First-principles data

tetragonal Cd2SnP2Se (I-4m2, #119) was studied in r²SCAN, where its volume equals 26.6 Å³ per atom.
Within the bands' velocities (r²SCAN, with PBEsol's spin-orbit correction), tetragonal SrZrSb (P4/nmm, #129) (spin-orbit: if heavy) is found to have a plasma energy in r2SCAN, with any correction for spin-orbit coupling of 2.47 eV.
Within r²SCAN, the (100) monoclinic Ti2SnO6 surface (C2/m, #12) is found to have a surface energy of 0.85 J/m².
Within HSEsol, monoclinic Sb4BO6(BO3) (P2_1, #4) is found to have a theoretical band gap of 4.62 eV.
Within r²SCAN+rVV10, orthorhombic TeSeO4 (Pmc2_1, #26) is found to have a shear modulus of 14 GPa and a Young's modulus of 36 GPa.
Cs2Ag2Cu2TaVTe8 (P21) was studied in r²SCAN+rVV10, where its theoretical least direct gap equals 0.97 eV.
Within r²SCAN, CaAl2SiS6 (P4/ncc) is found to have a net moment of 0.00 μB per atom.
rhombohedral HgW2Te4 (R-3m, #166) was studied in r²SCAN+rVV10, where its energy of formation equals -0.06 eV per atom.
Within r²SCAN, from the Fermi surface, cubic ordered Mg0.25Zn0.75Au (Im-3m, #229) is found to have a mean plasma frequency of 8.84 eV.
Within HSE06, orthorhombic beryllium phosphide (Ibam, #72) is found to have a complexity factor of the holes in HSE06 of 0.9, a hole mass in HSE06, in the lightest direction of 0.25 mₑ, a hole mass in HSE06, in the heaviest direction of 0.32 mₑ, a least vertical distance from the holes' band to the next, near its edge, in HSE06 of 0.39 eV, an assured complexity factor of the holes in HSE06 of 0.9 and an assured density-of-states mass of the holes in HSE06 of 0.25 mₑ.
Within r²SCAN+U, monoclinic Cu13Mg6Co3RhSb3O26 (C2, #5) is found to have an energy of formation of -1.52 eV per atom.
Within r²SCAN, monoclinic Ca2Ru2O7 (P2_1, #4) is found to have a lowest optical vibration at Γ of 76 cm⁻¹.
rhombohedral LiSc3As2TeS (R3m, #160) was studied in r²SCAN, where its density equals 4.44 g/cm³, its cohesive energy equals 4.69 eV/atom and its states at Fermi level equals 0.126 per eV per atom.
The (110) surface of Nb7Bi (Im-3m) was studied in r²SCAN, where its surface energy equals 1.84 J/m².
monoclinic ordered Sn0.5Ge0.5Se0.5S0.5 (P2_1/m, #11) was studied in r²SCAN+rVV10, where its lattice thermal conductivity in its best direction at 300 K by the Boltzmann equation in r2SCAN equals 5.85 W/(m K).
Within Meep, on r²SCAN with the gap of HSE06, monoclinic Sr5Ge2N6 (C2/c, #15) is found to have a wire-grid extinction ratio at 193 nm of 42.1 dB and a wire-grid transmittance at 193 nm of 27 %.
the (0001) rhombohedral Pt3Te2 surface (R-3m, #166) was studied in r²SCAN+D4, where its surface energy equals 0.28 J/m².
Within time-dependent r²SCAN, orthorhombic LiAl3Si6 (Pmma, #51) is found to have a main peak of electron energy loss by TDDFT of 15.9 eV.
monoclinic In3AsSe3 (Cm, #8) was studied in r²SCAN+rVV10, where its lowest optical vibration at Γ equals 24 cm⁻¹, its highest vibration at Γ, with the longitudinal shift equals 253 cm⁻¹ and its largest principal static permittivity equals 18.3.
Within r²SCAN+rVV10, tetragonal samarium oxybromide (P4/nmm, #129) (remark: 4f moments left out) is found to have a net moment of 0.00 μB per atom.
Within Meep, on r²SCAN with the gap of HSE06, monoclinic NaCa3Gd4Ti3Ta4NbO28 (P2/m, #10) is found to have a wire-grid extinction ratio at 193 nm of 43.4 dB and a wire-grid transmittance at 193 nm of 27 %.
hexagonal YSc2Ti3B12 (P6/mmm, #191) (spin-orbit: if heavy) was studied in r²SCAN, where its phonon-limited resistivity at 300 K along the best direction in r2SCAN, with any correction for spin-orbit coupling equals 7.45 μΩ cm, its ratio of the highest to the lowest resistivity by direction in r2SCAN, with any correction for spin-orbit coupling equals 1.39, its phonon-limited resistivity at 77 K by Ziman's formula equals 0.27 μΩ cm, its rise of the phonon-limited resistivity with temperature at 300 K in r2SCAN, with any correction for spin-orbit coupling equals 0.542 % per K, its Drude lifetime of the electrons at 300 K in r2SCAN, with any correction for spin-orbit coupling equals 22.5 fs and its plasma energy in r2SCAN, with any correction for spin-orbit coupling equals 5.14 eV.
Within r²SCAN, cubic Ti3Ir2ZnO (Fd-3m, #227) is found to have a net moment of 0.00 μB per atom.
SrRh2Al4Si2 (P4/mmm) was studied in r²SCAN, where its bulk modulus equals 105 GPa.
chalcopyrite ZnSiAs2 (I-42d) was studied in HSE06, where its theoretical band gap equals 1.75 eV. In the lab, it shows a band gap of 1.7 eV (chalcopyrite, 298 K).
CdGe4Te4Se (P3m1) was studied in r²SCANh, where its static permittivity equals 59.3.
cubic LiDy2Rh (Fm-3m, #225) was studied in PBEsol, where its bulk modulus equals 78 GPa.
Within r²SCAN, the (110) cubic CaHgSi surface (F-43m, #216) is found to have a work function of 3.36 eV.
Within r²SCAN, the (0001) trigonal BiCuTe2 surface (P3m1, #156) is found to have a surface energy of 0.14 J/m².
Within r²SCAN, orthorhombic Sc4SbS2 (Cmcm, #63) is found to have an energy of formation of -1.58 eV per atom.
Within vdW-DF-cx, monoclinic ZrSe2S (P2_1/m, #11) is found to have a net moment of 0.00 μB per atom.
Within r²SCAN+rVV10, orthorhombic PbGe2Te3 (Cmc2_1, #36) is found to have a net moment of 0.00 μB per atom.